DFT results

compound, system, method, remark, integrated s spin density within the atom's PAW sphere [electrons], p spin population ρp inside the atom's PAW sphere [electrons], d-orbital spin population in the atom's PAW sphere [electrons]
InGaZnO4 in a low-density amorphous state at 5.24 g/cm³, "Ga atom (neighbours O at 1.81, 1.87 and 1.87 Å; nearest metal Ga at 2.92 Å; 2.26 Å from the defect) with the most spin in its sphere at an O vacancy holding one H (charge 0; as H on metal; the missing O was bonded to 2 Ga and 1 Zn; nearest metals Ga at 1.7 Å, Zn at 2.0 Å, Ga at 2.3 Å, Zn at 3.0 Å and Zn at 3.4 Å)", r²SCAN, a learned potential made the glass; it may ionize in a larger cell; this form is never the stable one in HSE06, 0.051, 0.070, 0.013